MgAl(10-10) slab (space group R-3m), 3.5-Å-thick slab | GGA-PBE | average nearest-neighbour interatomic distance 2.858 Å | separation of the film's two opposite outermost atomic planes 2.630 Å | shortest nearest-neighbor distance 2.838 Å
beta-cristobalite SiO2(110) slab (space group I-42d), 8.9-Å-thick slab | GGA-PBE | average nearest-neighbour interatomic distance 1.597 Å | separation of the film's two opposite outermost atomic planes 8.346 Å | shortest nearest-neighbor distance 1.527 Å
RuAl2Co(110) slab (space group Fm-3m), 6.2-Å-thick slab | GGA-PBEsol | average nearest-neighbour interatomic distance 2.486 Å | separation of the film's two opposite outermost atomic planes 4.160 Å | shortest nearest-neighbor distance 2.450 Å
In2SeS (space group P3m1), 2D sheet, 2L | PBE+D3(BJ) | average nearest-neighbour interatomic distance 2.593 Å | out-of-plane distance between the outermost atoms 13.48 Å | mean interlayer distance 8.205 Å